DFT results

VFeP2 [Pmn21] was studied in r2SCAN, where its E_form equals -0.63 eV per atom.
Within r2SCAN+U, SrCo3(P2O7)2 [P2_1/c, #14] is found to have an E_form of -2.40 eV per atom.
Within r2SCAN, KNa3Co2O6 [P1, #1] is found to have an E_form of -1.44 eV per atom.
LiMg2Rh [P63/mmc] was studied in r2SCAN, where its E_form equals -0.22 eV per atom.
Within r2SCAN+U, Dy2CrSbO7 [Imma, #74] is found to have an E_form of -2.99 eV per atom.
RbK5S3 [Imm2] was studied in r2SCAN, where its E_form equals -1.25 eV per atom.
Hf2As3PS4 [R3m, #160] was studied in r2SCAN+rVV10, where its E_form equals -1.05 eV per atom.
Within r2SCAN+rVV10, Y2Se3 (yttrium sesquiselenide) [Fddd, #70] is found to have an E_form of -2.19 eV per atom.
Within PBE, RbClO3 (rubidium chlorate) [P2_13, #198] is found to have an E_form of -0.72 eV per atom. As measured, RbClO3 (R3m) has a formation enthalpy of -392.46 kJ/mol.
Within r2SCAN, CaMgAlF7 [Imma, #74] is found to have an E_form of -3.90 eV per atom.
Within r2SCAN, CrNi3B5 [Cmcm, #63] is found to have an E_form of -0.28 eV per atom.
Within r2SCAN+U, CoPd2F9 [C2, #5] is found to have an E_form of -1.66 eV per atom.